Calculated properties

Crystal  Symmetry  Functional  Largest electro-optic tensor element r$_{ij}$ [pm/V]  Largest product of the cubed refractive index and the Pockels coefficient [pm/V]  Largest electro-optic n³r normalised to the permittivity along the field [pm/V]
AsO$_{24}$P$_6$Ta$_3$  R3, No. 146  r²SCAN  7.69  44.6  2.61
Be$_2$P$_4$SiSn  I$\bar{4}$, No. 82  r²SCAN  1.26  36.2  3.29
BSeF  R3m  r²SCAN and r²SCAN+rVV10  2.05  17.8  3.31
ZnSiAsP  I212121  r²SCAN  2.73  88.7  7.46
S$_3$SbTl$_3$  R3m, No. 160  r²SCAN and r²SCAN+rVV10  2.11  56.4  2.43
Ba3Ge6O9N4  P3  r²SCAN  0.95  6.07  0.55
Al$_2$GaO$_{12}$P$_3$  C2, No. 5  r²SCAN  0.72  2.71  0.56
AlAs$_3$In$_2$  I$\bar{4}$m2, No. 119  r²SCAN and r²SCAN+rVV10  2.45  84.1  6.40
Ag$_2$GaInS$_4$  I$\bar{4}$, No. 82  r²SCAN  3.97  64.2  6.85
Se$_4$Te$_2$W$_3$  P$\bar{6}$m2, No. 187  r²SCAN and r²SCAN+rVV10  0.32  20.0  1.28
AlAsSSi  P3m1, No. 156  r²SCAN and r²SCAN+rVV10  2.00  29.9  4.22
Li$_2$O$_3$Si  Cmc2$_1$, No. 36  r²SCAN  2.15  9.05  1.25
brannerite-type ZnV2O6  C2/m  r²SCAN  0.00  0.00  0.00
AsO$_6$SbSr  P312, No. 149  r²SCAN  0.67  4.31  0.41
BaSe2S  P-421m  r²SCAN and r²SCAN+rVV10  0.92  14.5  1.12
Ga2SiTe  I-42d  r²SCAN and r²SCAN+rVV10  4.24  181  12.5